Sc$_{2}$HfN$_{3}$ (space group Immm)
functional: HSE12s
lowest optical phonon frequency at Γ (imaginary shown as negative): 191.5 cm-1

YLuTi$_{2}$N$_{2}$O$_{4}$ (space group C2)
functional: MACE-MPA-0 (machine-learned potential)
highest Γ-point phonon frequency of the simulation cell: 789.8 cm-1